Computed values

[r²SCAN+rVV10] Rb4TlO3 (Cc): calculated band gap E_g = 0.6 eV